Calculated properties

rubidium sodium copper sulfide RbNa2CuS2 [I4/mmm] / DFT-r2SCAN / mean clamped-ion dielectric constant 3.372 / directionally averaged long-wavelength refractive index 1.836 / optical anisotropy Δn (n_e − n_o) 0.180
Mg2Cd2SeS3 [P1] / DFT-r2SCAN / mean clamped-ion dielectric constant 4.966 / directionally averaged long-wavelength refractive index 2.228